Calculated properties

| crystal | case | method | remark | result |
|---|---|---|---|---|
| amorphous In-Ga oxide (In:Ga = 3:1) | In atom (neighbours O at 2.09, 2.10, 2.12 and 2.14 Å; nearest metal Ga at 3.00 Å; 2.56 Å from the defect) at an O vacancy with one H 3.9 Å away (charge 0; as H on metal; the missing O was bonded to 1 In and 2 Ga; the metals nearest to the vacant site are Ga at 1.4 Å, In at 2.2 Å, In at 2.5 Å, In at 2.6 Å and In at 3.6 Å) | LAK on r2SCAN geometries | not checked against measurements; a learned potential made the glass; the isotropic part lacks core polarization; this form is never the stable one in HSE06 | ¹¹⁵In hyperfine tensor average (A_xx + A_yy + A_zz)/3 186 MHz; weakest principal hyperfine coupling to the indium-115 nucleus 166 MHz; ¹¹⁵In hyperfine coupling tensor principal component (intermediate in magnitude) 167 MHz; largest-magnitude principal value of the ¹¹⁵In hyperfine tensor 224 MHz |
| clean Mo(110) | one impact of a neutral 25 eV Ne atom, 0° off-normal, 0 K slab, initial line of flight 0.87 Å from Mo in the top layer and 0.84 Å from Mo at z = 2.1 Å, depth z positive into the slab from the outermost host atom | r2SCAN molecular dynamics | one trajectory, not a mean | projectile kinetic energy E_k at time 33.5 fs 9.78 eV; projectile kinetic energy E_k at time 45.8 fs 13.67 eV; projectile kinetic energy E_k at time 51.4 fs 14.08 eV; projectile kinetic energy E_k at time 57 fs 14.21 eV; projectile kinetic energy E_k at time 68.1 fs 14.19 eV |